La₄SnBi₂Se (space group P2/m)
functional: r2SCAN+rVV10
partial DOS of La 5d states at EF per eV and La atom: 0.12
partial DOS of La 4f states at EF per eV and La atom: 0.026
partial DOS of Sn 5s states at EF per eV and Sn atom: 0.001
partial DOS of Sn 5p states at EF per eV and Sn atom: 0.21
partial DOS of Bi 6s states at EF per eV and Bi atom: 0.00
partial DOS of Bi 6p states at EF per eV and Bi atom: 0.075

V₄O₅F₇ (space group P1)
functional: r2SCAN+U shifted to the HSE06 gap
index of refraction at 43° to the a-axis for a wavelength of 589 nm: 1.69
refractive index at 589 nm for light polarized at 49° to b: 2.01
refractive index n for 589 nm light polarised at 21° to the c axis: 2.23